MoTe2, 2D slab, 180°-twisted bilayer, Te-on-Mo stacking by PBE+D3(BJ) -> lattice constant a 3.498 Å, mean distance to the nearest neighbour 2.718 Å, height between the outermost atoms 10.49 Å, spacing of the two layers' centres 6.855 Å
TaSe2, 2D slab, parallel bilayer, Se-on-Se stacking by PBE+D3(BJ) -> lattice constant a 3.432 Å, mean distance to the nearest neighbour 2.598 Å, height between the outermost atoms 10.21 Å, spacing of the two layers' centres 6.840 Å